Computed values

Compound & Symmetry & Case & Method & Remark & Result \\
\hline
tetragonal MoZrO4 & I41/amd, tetragonal & (110) face, 7.0 Å thick film & TM & doubtful: it includes the strain energy of another functional's geometry & E_surf 1.52 J/m² \\
tetragonal SnGe4C & I-4m2, tetragonal & - & PBEsol & without LO-TO splitting & highest phonon wavenumber at q = 0 (without LO–TO splitting) 462 cm⁻¹ \\
tetragonal Al2AgCo & I-4m2, tetragonal & (100) face, 5.5 Å thick film & r2SCAN+rVV10 & - & work function Φ 4.56 eV \\
rhombohedral MoNa3O3F3 & R3, rhombohedral & point defect V_F^{0}, 30-atom host supercell, chemical potentials taken from the elemental phases & HSE06 & - & formation energy 5.21 eV \\
tetragonal PdRb2Br4Cl2 & I4/mmm, tetragonal & (101) face, 11.8 Å thick film & PBEsol & - & electron affinity 5.42 eV \\
cubic AuRhMg2 & Fm-3m, cubic & point defect Rh_Au^{0}, calculated in a cell of 32 atoms & MGGAC & - & density of states N(E) averaged over approximately EF ± 0.4 eV 0.315 states/eV per atom \\
In3GaAl2As5P & Cm & - & PET-OMAD-S (machine-learned potential) & - & longitudinal sound velocity vl (polycrystalline) 4.570 km s⁻¹; transverse elastic wave velocity in the polycrystal 2.495 km s⁻¹; θD from elastic constants 283.6 K \\
cubic LaOH & F-43m, cubic & - & SevenNet-l3i5 (machine-learned potential) & - & ΔHf -2.23 eV per atom \\